DFT results

| Crystal | Symmetry | System | Method | Remark | Result | measured |
|---|---|---|---|---|---|---|
| cubic CsSnBr3 | Pm-3m | - | CHGNet 0.3.0 (machine-learned potential) | - | longitudinal speed of sound in a polycrystal 2.266 km/s; transverse speed of sound in a polycrystal 0.607 km/s; elastic Debye temperature 59.55 K | - |
| tetragonal Rb2Sn2O5 | P4/mmm, tetragonal | -2.4% [100] uniaxial strain | DFT-PBE | - | volume 17 Å³ per atom | - |
| Ti2GeSiO8 | C2/m | - | HSEsol | - | calculated smallest direct gap 2.644 eV | - |
| tetragonal Ti2Cd | I4/mmm, tetragonal | - | rVV10 | - | density of states within about 0.2 eV of the Fermi level 0.699 states/eV per atom; mean Fermi velocity 2.660 10⁵ m/s | - |
| tetragonal ordered Ge0.25Si0.75O2 | P-4, tetragonal | - | DFT-PBEsol | - | volume 15 Å³ per atom | - |
| zirconium disulphide | - | freestanding sheet | DFT-PBE | - | mean distance to the nearest neighbour 2.574 Å; height between the outermost atoms 2.897 Å; lattice constant a 3.685 Å; mean distance from the Zr site to its 6 nearest neighbours 2.574 Å | - |
| cubic sodium hexafluorobismuthate | Fm-3m, cubic | constrained to the NaSbF6 lattice | DFT (LDA) | doubtful | hole mass (harmonic mean over directions) 3.505 m_e | - |
| orthorhombic NbWMo2S8 | Imm2, orthorhombic | +3% (010) biaxial strain | rev-vdW-DF2 | doubtful | density of states within about 0.4 eV of the Fermi level 0.224 states/eV per atom | - |
| A-type Y2O3 | P-3m1 | - | DFT-PBE | - | density 5.451 g/cm³; mean distance to the nearest neighbour 2.280 Å; lattice constant a 3.670 Å; lattice constant c 5.898 Å; mean distance from the Y site to its 7 nearest neighbours 2.385 Å | Y2O3 (cubic, Mn2O3 type, Ia-3): density = 5.01 g/cm³ (X-ray cell dimensions) |
| rhombohedral La2PbSnO6 | R-3, rhombohedral | - | DFT (LDA) | - | volume 15 Å³ per atom | - |
| niobium iron antimonide half-Heusler | - | - | DFT-PBEsol | - | volume 17 Å³ per atom | - |
| tetragonal SrGeN2 | P4/nmm, tetragonal | - | DFT-PBEsol | doubtful | density of states within about 0.2 eV of the Fermi level 0.168 states/eV per atom | - |